formula  space group  system  method  remark  result
cubic W3Ta  Pm-3n, no. 223  -  r2SCAN  -  electron-phonon mass enhancement parameter λ 0.631; electronic MFP λ_e (T = 300 K) 3.723 nm
Fe2CoSn3  Cmmm  -  PBEsol  -  isotropic aggregate V_P 5.021 km s⁻¹; transverse sound velocity v_t of the polycrystalline aggregate 2.674 km s⁻¹; elastic-constant Debye temperature T_D 347.5 K
cubic TiTaMnNi  F-43m, no. 216  +1% biaxial strain in the (001) plane  HSE06  without LO-TO splitting  maximum zone-center phonon frequency (no LO-TO splitting) 268 1/cm
orthorhombic ScInZr2O4  Cmmm, no. 65  -  r2SCAN  -  V/N 13.2 Å³ per atom